Calculated properties

According to PBEsol, Rb2AgRhF6 (space group Fm-3m) (on the lattice of Cs2AgRhF6) (remark: without LO-TO splitting) has a highest Γ-point phonon frequency of 476 1/cm.
At the BLYP level, Ti₂CuAl (space group Amm2) shows a computed bandgap energy of 0.0 eV.
According to PBEsol, TaSiC₂ (space group P6₃mc) has an elastic stiffness constant C33 of 352.4 GPa, an elastic stiffness constant C44 of 70.16 GPa, a νH of 0.289, a polycrystalline longitudinal sound velocity of 6.587 km/s, a speed of sound (shear waves, polycrystal) of 3.588 km/s and a Debye temperature (elastic) of 517.6 K.
At the SevenNet-l3i5 (machine-learned potential) level, SrAuP (space group P-6m2) shows a formation enthalpy of -0.9 eV per atom.
At the rVV10 level, Ge₃SeS₅ (space group R3) shows a formation enthalpy of -0.3 eV per atom.
According to PET-MAD-S 1.6 (machine-learned potential), CsRbSe (space group F4̄3m) has a bulk modulus K of 14 GPa.
As measured, KZnF3 (Pm-3m) has a refractive index of 1.53 (at 589 nm). At the HSE06+BSE level, perovskite KZnF3 (space group Pm-3m) shows a ground-state direct-exciton binding energy of 1.400 eV, an EX (lowest bright state) of 7.012 eV and a n(589 nm) with excitonic effects of 1.508.
In experiments on unstrained MnPd (P4/mmm), the band gap is 0 eV (metallic, no gap). According to HISS, CsCl-type MnPd (+2% isotropic strain within the (110) plane) (remark: not the ground state) has a computed bandgap energy of 0.0 eV.
According to r2SCAN, NiAl₄ (space group R3̄m) (remark: without LO-TO splitting) has a highest Γ-point phonon frequency of 351 1/cm.
According to r2SCAN, MgCd₃HgO₅ (space group P1) has a computed bandgap energy of 0.2 eV.
According to vdW-DF2, KAlC2O6 (space group R-3) has a min. optical phonon freq. at Γ (imag. as negative) of 136.8 1/cm.
According to r²SCAN+rVV10, In₂PbCl₂Br₂ (space group C2/m) (remark: without LO-TO splitting) has a highest Γ-point phonon frequency of 187 1/cm.
According to CHGNet 0.3.0 (machine-learned potential), MoS3 (space group Imma) (+2% biaxial strain in the (001) plane) (remark: without LO-TO splitting) has a highest Γ-point phonon frequency of 493 1/cm.
According to EAM (force field), Ni₃Cu₂Pt (space group C2/m) has a GH of 71.82 GPa, a Young's modulus E in the Hill approximation of 190.7 GPa, a frequency of the highest optical mode at Γ in the computed cell of 300.4 1/cm, an excess enthalpy over a mechanical mixture of R3̄m NiPt and R3̄m NiCu of -37.11 meV per atom, a νH of 0.328 and a polycrystalline longitudinal sound velocity of 4.812 km/s.
At the MACE-MPA-0 (machine-learned potential) level, pyrochlore Lu₂V₂O₇ (uniaxial strain ∥ [110]: +1.2%) shows a min. optical phonon freq. at Γ (imag. as negative) of 37.11 1/cm.
According to HSE06, BaPt (space group P6₃/mmc) has a formation enthalpy of -0.9 eV per atom.